DFT results

Formula  Symmetry  Method  ΔH<sub>f</sub> [eV atom⁻¹]
Lu<sub>3</sub>Zn<sub>11</sub>  #71  DFT (r2SCAN)  -0.34
Hf<sub>3</sub>Ni<sub>20</sub>Si<sub>6</sub>  #225  DFT (r2SCAN)  -0.50
ThPt<sub>2</sub>Cu  #62  DFT (r2SCAN)  -0.93
SrNi<sub>2</sub>Si<sub>4</sub>  #139  DFT (r2SCAN)  -0.28
P<sub>4</sub>S<sub>16</sub>  #2  r²SCAN+D3  -0.11
WMnB  P-62m  DFT-PBE  -0.40
Mn<sub>2</sub>N  #136  DFT (r2SCAN)  -0.49
AgMnTe<sub>2</sub>  #123  r²SCAN+rVV10  -0.27
K<sub>6</sub>LaSb<sub>3</sub>  #36  r²SCAN+rVV10  -0.70
Cs2K2IrO4  C2/m  DFT (r2SCAN)  -1.36
LuCuSi  #187  DFT (r2SCAN)  -0.66
HfTiV4  F-43m  DFT-PBE  0.07
CoCuSb<sub>2</sub>  #164  DFT (r2SCAN)  0.00
NaLi2N3  P2/m  DFT (r2SCAN)  -0.27
SrPdCd<sub>2</sub>  #63  DFT (r2SCAN)  -0.52
BiSeCl  #62  r²SCAN+rVV10  -0.81